- Pt self-adatom on Pt(111) in the presence of 0.25 ML Cl: GGA-PBEsol (remark: the adatom is metastable, as it's lower once it enters or rearranges the surface; the clean slab's structure differs between functionals; the added element's arrangement is assumed) d_min(adatom–Cl) at the lowest-energy adsorption site 2.24 Å, height h at the preferred adsorption site, above the top atom of the clean surface 0.41 Å, Bader charge in the ground-state adsorption site 0.25 e, magnitude of the adatom's Hirshfeld magnetic moment (spin only) at the lowest-energy site 0.00 μB